Formula; Symmetry; Case; Theory; Remark; Result
hexagonal Pb4Nb2O9; P63/m; in the Ba4Nb2O9 lattice; LC-ωPBE; -; calculated bandgap 8.51 eV
tetragonal Y3Os2Au; P4/mmm; -; DFT-LDA; -; electronic DOS in a window of about ±0.2 eV centered on the Fermi energy 0.437 states/eV per atom
GaAlS3; Cmc21; -2.25% biaxial strain in the (010) plane, other dimensions held; optB88-vdW; -; calculated bandgap 2.69 eV
SnAt2; P63mc; -; GAM; -; electron effective mass 0.19 mₑ
rhombohedral CdNbO3; R-3; -; DFT (PBEsol); -; V/N 14.6 Å³/atom
Nb2CoTa5; Imm2; -; r2SCAN meta-GGA; -; V/N 17.0 Å³/atom
hexagonal U2Fe3Al; P63/mmc; -; optB86b-vdW; doubtful; "electronic DOS in a window of about ±0.4 eV centered on the Fermi energy 1.570 states/eV per atom; spin polarisation of the electronic states near the Fermi level -21.31 %; largest local magnetic moment (spin contribution) 0.910 μ_B"
cubic VSi4; Im-3m; -; DFT (PBEsol); -; V/N 15.8 Å³/atom
tetragonal Mn4Pd3Ni; I4/mmm; in the Mn4Co3Ni lattice; HSE12s; -; calculated bandgap 0.00 eV
orthorhombic Co3Cu3Al2; Amm2; under biaxial strain of +1.5% in the (001) plane, other dimensions fixed; DFT (PBEsol); -; calculated bandgap 0.00 eV
Ni2CuIn5; Imm2; -; r2SCAN meta-GGA; -; electronic DOS in a window of about ±0.2 eV centered on the Fermi energy 0.444 states/eV per atom
orthorhombic C8O4Te2; Pca21; -; PBEsol+D3(BJ); -; electron effective mass 2.15 mₑ
orthorhombic BaIn; Cmcm; -; PET-OMat-S (machine-learned potential); doubtful: it relaxed to a cell whose proportions differ from the given one's by over 8%; E − E(P-1) 15.85 meV per atom
tetragonal AgIn3P2Te2; P-4m2; -; SevenNet-l3i5 (machine-learned potential); -; formation energy from the elements -0.25 eV atom⁻¹
orthorhombic La2NiSe4; Fmmm; -; r²SCAN0; -; largest local magnetic moment (spin contribution) 1.435 μ_B
tetragonal Cu5WSi4; P4/mmm; -; r2SCAN meta-GGA; doubtful; electronic DOS in a window of about ±0.2 eV centered on the Fermi energy 0.436 states/eV per atom